Computed values

| Compound | Symmetry | Functional | Mean atomic volume [Å3/atom] |
|---|---|---|---|
| Nb3Ru2Mo4 | P-3m1 | DFT-HSE06 | 15.6 |
| orthorhombic Ag2BeGeSe4 | Fmm2 | DFT-PBEsol | 22.5 |